DFT results

Task: estimate the CCSD(T)//PBE0-D3(BJ) result for the gas-phase reaction In(CH2tBu)Cl2 → InCl2 + CH2tBu (remark: not checked against measurements).
Answer: bond dissociation energy at 298 K (as an enthalpy) 262.8 kJ/mol

Q: What does ωB97M(2)//PBE0-D3(BJ) give for the gas-phase reaction AlMe2(OEt) → AlMe2 + OEt (remark: not checked against measurements)?
A: The bond dissociation energy at 298 K (as an enthalpy) is 490.4 kJ/mol.

Task: estimate the r2SCAN-D4//PBE0-D3(BJ) result for the gas-phase reaction Ti(C5Me5)Cl3 → Ti(C5Me5)Cl2 + Cl.
Answer: bond dissociation energy at 298 K (as an enthalpy) 393.7 kJ/mol

Q: What does PBE0-D3(BJ) give for the gas-phase reaction NbCl4(NHMe) → NbCl4 + NHMe (remark: not checked against measurements)?
A: The bond dissociation energy at 298 K (as an enthalpy) is 247.5 kJ/mol and the ΔS_rxn at 298 K and 1 bar is 174 J/(mol K).

Task: estimate the ωB97M(2)//PBE0-D3(BJ) result for the gas-phase reaction PCl2(SMe) → PCl2 + SMe (remark: not checked against measurements).
Answer: bond dissociation energy at 298 K (as an enthalpy) 262.2 kJ/mol

Q: What does r2SCAN-D4//PBE0-D3(BJ) give for the gas-phase reaction Sc(dmap)3 → Sc(dmap)2 + dmap (dmap: 1-dimethylamino-2-propoxo) (remark: not checked against measurements; the functionals disagree widely)?
A: The bond dissociation energy at 298 K (as an enthalpy) is 468.7 kJ/mol.

Q: What does CCSD(T)//PBE0-D3(BJ) give for the gas-phase reaction BiMe2(NMe2) → BiMe2 + NMe2 (remark: not checked against measurements)?
A: The bond dissociation energy at 298 K (as an enthalpy) is 187.3 kJ/mol.

Q: What does PBE0-D3(BJ) give for the gas-phase reaction GePhCl3 → GeCl3 + Ph (remark: not checked against measurements)?
A: The bond dissociation energy at 298 K (as an enthalpy) is 351.3 kJ/mol and the ΔS_rxn at 298 K and 1 bar is 182 J/(mol K).

Task: estimate the ωB97M(2)//PBE0-D3(BJ) result for the gas-phase reaction GeH3(NEt2) → GeH2(NEt2) + H.
Answer: bond dissociation energy at 298 K (as an enthalpy) 333.3 kJ/mol

Task: estimate the r2SCAN-D4//PBE0-D3(BJ) result for the gas-phase reaction Hf(CH2tBu)Cl3 → HfCl3 + CH2tBu (remark: not checked against measurements).
Answer: bond dissociation energy at 298 K (as an enthalpy) 289.3 kJ/mol

Q: What does PBE0-D3(BJ) give for the gas-phase reaction CuCp(NMe3) → CuCp + NMe3 (remark: this method missed its lab check)?
A: The bond dissociation energy at 298 K (as an enthalpy) is 147.2 kJ/mol and the ΔS_rxn at 298 K and 1 bar is 136 J/(mol K).

Task: estimate the PBE0-D3(BJ) result for the gas-phase reaction TiCp(OEt)3 → TiCp(OEt)2 + OEt (remark: not checked against measurements).
Answer: bond dissociation energy at 298 K (as an enthalpy) 330.9 kJ/mol and ΔS_rxn at 298 K and 1 bar 210 J/(mol K)

Task: estimate the PBE0-D3(BJ) result for the gas-phase reaction SiF3(OEt) → SiF3 + OEt (remark: not checked against measurements).
Answer: bond dissociation energy at 298 K (as an enthalpy) 494.3 kJ/mol and ΔS_rxn at 298 K and 1 bar 185 J/(mol K)

Task: estimate the ωB97M(2)//PBE0-D3(BJ) result for the gas-phase reaction BH2Ph → BH2 + Ph (remark: not checked against measurements).
Answer: bond dissociation energy at 298 K (as an enthalpy) 510.8 kJ/mol

Q: What does ωB97M-V//PBE0-D3(BJ) give for the gas-phase reaction Si2H6 → SiH3 + SiH3?
A: The bond dissociation energy at 298 K (as an enthalpy) is 323.8 kJ/mol, the Gibbs energy change on reaction at 298 K and 1 bar is 276 kJ/mol, the Gibbs energy change on reaction at 500 K and 1 bar is 244 kJ/mol and the Gibbs energy change on reaction at 700 K and 1 bar is 212 kJ/mol.

Task: estimate the PBE0-D3(BJ) result for the gas-phase reaction GaF3(NCMe) → GaF3 + MeCN (NCMe: acetonitrile) (remark: this method missed its lab check).
Answer: bond dissociation energy at 298 K (as an enthalpy) 110.2 kJ/mol and ΔS_rxn at 298 K and 1 bar 131 J/(mol K)

Task: estimate the ωB97M-V//PBE0-D3(BJ) result for the gas-phase reaction RhCp(vtms)(CO) → RhCp(CO) + SiMe3(vinyl) (vtms: vinyltrimethylsilane) (remark: not checked against measurements; a ground state's spin is unsure).
Answer: bond dissociation energy at 298 K (as an enthalpy) 194.2 kJ/mol, Gibbs energy change on reaction at 298 K and 1 bar 133 kJ/mol, Gibbs energy change on reaction at 500 K and 1 bar 90 kJ/mol and Gibbs energy change on reaction at 700 K and 1 bar 48 kJ/mol

Q: What does r2SCAN-D4//PBE0-D3(BJ) give for the gas-phase reaction SnH3Et → SnH3 + Et?
A: The bond dissociation energy at 298 K (as an enthalpy) is 240.7 kJ/mol.

Task: estimate the r2SCAN-D4//PBE0-D3(BJ) result for the gas-phase reaction RhCp(CO)(CNMe) → RhCp(CO) + CNMe (CNMe: methyl isocyanide) (remark: not checked against measurements; the program warned about an electronic state; a ground state's spin is unsure).
Answer: bond dissociation energy at 298 K (as an enthalpy) 248.3 kJ/mol

Task: estimate the r2SCAN-D4//PBE0-D3(BJ) result for the gas-phase reaction Si(NH2)(NMe2)3 → Si(NH2)(NMe2)2 + NMe2 (remark: not checked against measurements).
Answer: bond dissociation energy at 298 K (as an enthalpy) 373.9 kJ/mol

Task: estimate the ωB97M(2)//PBE0-D3(BJ) result for the gas-phase reaction Zr(OMe)4(py) → Zr(OMe)4 + pyridine (py: pyridine) (remark: not checked against measurements).
Answer: bond dissociation energy at 298 K (as an enthalpy) 62.6 kJ/mol

Q: What does PBE0-D3(BJ) give for the gas-phase reaction InCl2(NEt2) → InCl2 + NEt2 (remark: not checked against measurements)?
A: The bond dissociation energy at 298 K (as an enthalpy) is 214.9 kJ/mol and the ΔS_rxn at 298 K and 1 bar is 179 J/(mol K).

Task: estimate the r2SCAN-D4//PBE0-D3(BJ) result for the gas-phase reaction MgCp(tBu) → MgCp + tBu (remark: not checked against measurements).
Answer: bond dissociation energy at 298 K (as an enthalpy) 172.1 kJ/mol

Task: estimate the PBE0-D3(BJ) result for the gas-phase reaction AuCl(NH3) → AuCl + NH3 (remark: this method missed its lab check).
Answer: bond dissociation energy at 298 K (as an enthalpy) 190.8 kJ/mol and ΔS_rxn at 298 K and 1 bar 143 J/(mol K)